When PtZrP2 (P4/nmm) is calculated with DFT (PBE), the electronic DOS in a window of about ±0.2 eV centered on the Fermi energy is 0.493 states/eV per atom.

When tetragonal F4 Li1 Mg1 Rb1 (P4/mmm, #123) (at 8 GPa) is calculated with HSE06@PBE, the calculated VBM–CBM gap is 8.2 eV.

When trigonal Ag1 Au1 Sn2 (P$\bar{3}$m1, #164) is calculated with PET-MAD-S 1.6 (machine-learned potential), the Hill shear modulus is 21.40 GPa, the Hill Young's modulus E$_{H}$ is 57.80 GPa, the elastic tensor component C$_{11}$ is 88.60 GPa, the elastic tensor component C$_{12}$ is 57.72 GPa, the elastic tensor component C$_{13}$ is 40.51 GPa and the elastic tensor component C$_{33}$ is 127.2 GPa.

We ran CHGNet 0.3.0 (machine-learned potential) on a nanosheet of Te2 W1 (+0.8% biaxial strain in its plane) and found that its frequency of the lowest Γ-point optical mode (negative values denote imaginary frequencies) is 81.34 cm^-1.

When 1T-SnSe2 (P-3m1) is calculated with HSE06 hybrid DFT, the calculated direct band gap is 1.566 eV. In the lab, it shows a smallest direct gap of 1.62 eV (CdI2 type, single crystal, 300 K, forbidden direct transitions, optical absorption edge).

When cubic Al1 Co4 Mo1 (F$\bar{4}$3m, #216) is calculated with EAM (force field), the average volume per atom is 13 Å³/atom.

When monoclinic I2 Ni1 (C2/m, #12) (-2.4% uniaxial strain along [100], other dimensions held) is calculated with rVV10, the mean nearest-neighbour (NN) spacing is 2.728 angstrom, the minimum first-shell distance around I is 2.728 angstrom and the distance from I to its farthest first-shell neighbor is 2.766 angstrom.

We ran PBE+D3(BJ) on monoclinic Ge1 N8 Si2 Sn3 (Pm, #6) (+1.6% biaxial strain in the (010) plane) and found that its electron band mass is 0.22 m_0.